First-principles data

Calculations on the (110) surface of MgTiZn2 (space group Fm-3m) (6.7 Å film) with r2SCAN+D3(BJ) yield an E_surf of 1.64 J/m2.
Calculations on a (100)-oriented actinium oxybromide surface (space group P4/nmm, tetragonal) (10.7 Å thick film) with HSE12s (remark: doubtful: it includes the strain energy of another functional's geometry) yield an E_surf of 0.68 J/m2.
With DFT (r2SCAN), we obtain for a (001)-oriented In6YZr5 surface (space group Immm, orthorhombic) (20.0 Å thick film) an E_surf of 1.39 J/m2.
With HSE12s, we obtain for the (010) surface of Y3Co2Sn3 (space group C2/m) (4.3 Å film) (remark: doubtful: it includes the strain energy of another functional's geometry) an E_surf of 1.51 J/m2.
Calculations on the (11-20) surface of Ti3VC2P2 (space group P3m1) (6.2 Å film) with DFT (PBEsol) yield an E_surf of 2.65 J/m2.
Calculations on a (10-10)-oriented AgGaSc surface (space group P-62m, hexagonal) (19.2 Å thick film) with r2SCAN+D3(BJ) yield an E_surf of 1.74 J/m2.
Calculations on a (11-20)-oriented F6InMoZn surface (space group P312, trigonal) (8.2 Å thick film) with DFT (LDA) (remark: doubtful: it includes the strain energy of another functional's geometry) yield an E_surf of 0.72 J/m2.
Calculations on a (110)-oriented delta-lithium aluminum oxide surface (5.5 Å thick film) with SCAN+rVV10 (remark: doubtful: it includes the strain energy of another functional's geometry) yield an E_surf of 2.27 J/m2.
Calculations on the (100) surface of TiTa2Nb2 (space group C2/m) (6.7 Å film) with r2SCAN+SOC yield an E_surf of 2.90 J/m2.
Calculations on a (010)-oriented Ru6V5Zn surface (space group Cmmm, orthorhombic) (18.9 Å thick film) with r2SCAN+SOC yield an E_surf of 2.84 J/m2.
Calculations on a (100)-oriented AgCl3Na2 surface (space group Immm, orthorhombic) (7.9 Å thick film) with mBEEF (remark: doubtful: it includes the strain energy of another functional's geometry) yield an E_surf of 0.34 J/m2.
With PET-OMat-S (machine-learned potential), we obtain for a (010)-oriented Br3CaIn surface (space group Cmcm, orthorhombic) (13.8 Å thick film) an E_surf of 0.07 J/m2.
Calculations on a (001)-oriented S2Sc3Se surface (space group Immm, orthorhombic) (11.1 Å thick film) with DFT (LDA) (remark: doubtful: it includes the strain energy of another functional's geometry) yield an E_surf of 1.45 J/m2.
With hybrid DFT (HSE06), we obtain for a (11-20)-oriented HgMgTe4Zn2 surface (space group P3m1, trigonal) (6.6 Å thick film) an E_surf of 0.22 J/m2.
With DFT (PBEsol), we obtain for a (10-10)-oriented Co4TaW surface (space group P-3m1, trigonal) (12.1 Å thick film) an E_surf of 3.19 J/m2.
Calculations on the (110) surface of MgSc3Ru2 (space group P4/mmm) (4.5 Å film) with PET-MAD-S 1.6 (machine-learned potential) yield an E_surf of 1.58 J/m2.
With HSE03, we obtain for a (001)-oriented AlSe8W4 surface (space group F-43m, cubic) (10.1 Å thick film) (remark: doubtful: it includes the strain energy of another functional's geometry) an E_surf of 0.30 J/m2.
Calculations on a (001)-oriented Ni8P2Sc surface (space group C2/m, monoclinic) (20.2 Å thick film) with DFT (PBEsol) yield an E_surf of 2.17 J/m2.
Calculations on a (110)-oriented Ag2Cu7 surface (space group I4/mmm, tetragonal) (7.7 Å thick film) with DFT (r2SCAN) yield an E_surf of 1.44 J/m2.
Calculations on the (100) surface of Ba2CdBi2 (space group Cmc21) (7.5 Å film) with MACE-MPA-0 (machine-learned potential) yield an E_surf of 0.51 J/m2.
With DFT (PBEsol), we obtain for the (101) surface of La5AgIn4 (space group P4/mmm) (10.9 Å film) an E_surf of 1.11 J/m2.
With HISS, we obtain for a (100)-oriented PtTa5 surface (space group C2/m, monoclinic) (4.8 Å thick film) (remark: doubtful: it includes the strain energy of another functional's geometry) an E_surf of 3.77 J/m2.
Calculations on a (110)-oriented Ca3LaMg4 surface (space group P4/mmm, tetragonal) (8.3 Å thick film) with r2SCAN+SOC (remark: doubtful: it includes the strain energy of another functional's geometry) yield an E_surf of 0.68 J/m2.
With r2SCAN+SOC, we obtain for a (110)-oriented AuIn2Pd8 surface (space group C2/m, monoclinic) (7.7 Å thick film) (remark: doubtful: it includes the strain energy of another functional's geometry) an E_surf of 1.57 J/m2.